Calculated properties

HSE06 on r2SCAN+rVV10 geometries gives a free-standing (-111) film of 2 cation layers cut from monoclinic (P21/c) HfO2 (bare) (remark: this method missed its lab check; the k-mesh can miss a band edge) an ionisation energy (from the bulk band edge, mean of both faces) of 7.79 eV.